According to r²SCAN-D4//ωB97X-D3(BJ), the gas-phase ion-pair formation e⁻ + FeCpCl(CO) → FeCl(CO)⁺ + Cp⁻ + e⁻ (remark: not checked against measurements; a ground state's spin is unsure) has an E_th (thermochemical, 0 K) of 9.54 eV.

At the rev-vdW-DF2//r²SCAN+rVV10 level, the reaction Mo(CO)6 → Mo(CO)5* + CO at a full inhibitor layer of methanesulfonic acid (bound by MeSO3H + OH* → CH3SO3* + H2O; 3.4 per nm²) on non-crystalline SiO₂ with 4.1 surface OH groups per square nanometer (slab cell with a surface area of 1.45 nm²) (remark: not checked against measurements; one patch of a glass that a learned potential made; the slab has a lower form) shows a transition-state energy relative to the separated reactants of 1.67 eV, an activation barrier from the adsorbed state of 2.15 eV, a shift of the transition-state energy by the inhibitor, inhibited less uninhibited surface, each at its best site of 1.15 eV, a final-state energy with products adsorbed, relative to reactants at infinite separation of 1.52 eV and a reaction energy to the fully separated products, referenced to the separated reactants of 1.60 eV.

According to r²SCAN+rVV10//PBE0-D3(BJ), the gas-phase reaction vtms → Si(CH2)(CH3)(CHCH2) + CH4 (vtms: vinyltrimethylsilane, SiC5H12) (remark: not checked against measurements) has a molar enthalpy of reaction at 298 K of 201.7 kJ/mol.

At the DFT-PBEsol level, Sr₄Ti₃O₁₀ in the Ruddlesden-Popper structure ((001) film at +2% biaxial strain, space group Aea2) (remark: not checked against measurements) shows a calculated electronic band gap of 2.15 eV.

According to B2GP-PLYP-D3(BJ)//ωB97X-D3(BJ), the gas-phase dissociative electron attachment e⁻ + IrCp(CO)(PH3) → IrCp(CO)⁻ + PH3 (remark: not checked against measurements) has an E_th (thermochemical, 0 K) of 1.02 eV.

According to LDA on r²SCAN+rVV10 geometries, a free-standing (1̄11) slab of monoclinic (P21/c) ZrO₂ with 6 cation layers (bare, defects per 44 Å²: 2 Gd on Zr and 1 V_O, dopant position: cation layer 1 (surface)) (remark: not checked against measurements) has a solution energy relative to bixbyite Gd₂O₃ and monoclinic ZrO₂ of -0.430 eV per Gd and a change in the vacuum level difference across the slab relative to the undoped slab (surface closer to the dopants minus surface farther away) of -1.04 eV.

According to rev-vdW-DF2, the CH₂CCH* + O* → CH₂CC* + OH* step on the (211) surface of Ir has a r(C···H) of the scissile bond in the transition structure of 1.53 angstrom, a H–O distance in the transition state, forming bond of 1.13 angstrom, an imaginary frequency of the transition state (magnitude, rigid slab) of 828 cm^-1, a net adsorbate charge at the transition state from Bader analysis of -0.97 e and an E_ZPE(TS) − E_ZPE(IS) of -0.16 eV.

At the rev-vdW-DF2//r²SCAN+rVV10 level, the reaction EtSH → C2H5S* + H* (by C-H scission; EtSH = ethanethiol) on bare Ru(0001) (1.01 nm² cell) (remark: r2SCAN+rVV10 missed its lab check on barriers; a lower path may exist) shows an activation barrier from the adsorbed state of 0.59 eV and a transition-state energy relative to the separated reactants of -1.10 eV.

At the r²SCAN+rVV10 level, the reaction 1/2 Cl2(g) → Cl(surface) on Cl/c-TaN(100) (cubic phase) with 7.8 Cl atoms nm⁻² adsorbed on the originally clean surface (A = 0.77 nm² per surface cell) (remark: not checked against measurements; r2SCAN+rVV10's magnetism here may be an artefact; the starting surface has a lower form) shows a mean ΔE_rxn from zero up to this coverage of -2.81 eV and a mean ΔE_rxn from 5.2 nm⁻² up to this coverage of -2.41 eV.

At the rev-vdW-DF2//r²SCAN+rVV10 level, Mo(NMe2)4 adsorbed on hydroxylated monoclinic ZrO2(-111), with 4.5 bridging OH per nm² (0.75 intact molecules per nm²) (remark: not checked against measurements; at best metastable, as a reacted form is lower in r2SCAN+rVV10; a bond of the surface opens) shows an E_ad (negative values indicate attraction to the surface) of -1.17 eV.

At the PBE0-D3(BJ)//ωB97X-D3(BJ) level, the gas-phase ion-pair formation e⁻ + GeH3Me → GeH3⁺ + CH3⁻ + e⁻ (remark: not checked against measurements) shows an E_th (thermochemical, 0 K) of 11.33 eV.

According to r²SCAN ΔSCF on r²SCAN+rVV10 geometries, an O atom (bonded to H and C; donating an H bond to N) of intact adsorbed acetic acid on pristine TiN (100) facet (adsorbed at an areal density of 0.86/nm²) (remark: not checked against measurements; the hole is probably overscreened in this small cell) has a ΔBE(O 1s) vs. O bonded to H and C in AcOH(g), bare-surface work function added of -3.65 eV and a final-state (screening) part of the O 1s shift (relative to O bonded to H and C in gaseous AcOH, after adding the adsorbate-free surface's work function) of -3.34 eV.

At the HSE06-D3(BJ)//r²SCAN+rVV10 level, the reaction O-H* + AlMe2(OiPr) → O-AlMe2* + iPrOH (AlMe2(OiPr) = isopropoxodimethylaluminium) on non-crystalline HfO₂ with 6.7 surface OH groups per square nanometer (slab cell with a surface area of 1.19 nm²) (remark: r2SCAN+rVV10 missed its lab check on barriers; one patch of a glass that a learned potential made) shows a transition-state energy relative to the separated reactants of -2.36 eV.

At the r²SCAN+rVV10 level, the reaction Hf-N + NH3 → Hf-NH2 + H-N of one molecule with one Hf-N bond in amorphous-phase Hf₂Si₂O₅N₂ (at one 2.06 Å bond picked for a low transition state, with the attacked Hf bonded to 3 O and 2 N, and the leaving N to 4 Hf at angles of 94°, 103° and 136° to the bond, with the molecule beside it, before it reacts) (remark: a learned potential made the glass) shows a QTAIM charge of the attacked Hf center of 2.56 e, a QTAIM charge of the leaving N atom of -1.70 e, a Bader effective charge of the N atom originating from the molecule of -1.32 e and a transferred-H Bader charge of 0.44 e.

According to HSE06 on r²SCAN geometries, an O atom (bonded to 1 In, 1 Ga and 2 Zn; 3.83 Å from the defect) at interstitial H (charge -1; as H on metal; nearest metals In at 1.8 Å, Zn at 1.9 Å, Ga at 2.7 Å, In at 2.9 Å and In at 3.3 Å) in a-InGaZnO (In:Ga:Zn = 3:1:1) (remark: such values missed their lab check; a learned potential made the glass; usually not the lowest form at this charge; the sign means little, as η is near 1) has a ¹⁷O quadrupolar coupling constant C_Q of 1.86 MHz.

At the DFT (r2SCAN) level, P at the coincidence interface of Cu(111) with N-terminated WC-type TaN(0001) (one solute atom per 0.66 nm², matched at 4:3 surface cells, rotated by 30°, TaN strained by -0.6% and -0.6%) (remark: not checked against measurements; an idealized interface, with no sites tried inside the TaN; the fracture surfaces are metastable) shows a free-surface segregation energy of a substitutional solute in copper, segregated to the Cu fracture surface (negative if bound) of -1.00 eV.